Computed values

formula; symmetry; case; functional; result
Si; -; nearest-neighbor Cl_i–S_Si pair, charge 0, spin 1/2, about Cs symmetry, nucleus: Si with 4 Si at 2.35 to 2.36 Å, 5.57 Å from the atom with the most spin; PBEsol on HSE06 geometries; integrated spin magnetization in the atom's Voronoi volume 0.017 electrons
bixbyite In2O3; Ia-3; Cr_In, charge +1, spin 1, on the In site with 6 O at a mean 2.19 Å, about C2 symmetry, nucleus: Cr with 6 O at 1.90 to 2.12 Å, part of the defect and with the most spin; DFT-HSE06; "integrated spin magnetization in the atom's Voronoi volume 2.068 electrons; s-orbital spin population in the atom's PAW sphere 0.023 electrons; p-projected spin magnetization within the atom's PAW sphere 0.021 electrons; d-orbital spin population in the atom's PAW sphere 2.041 electrons"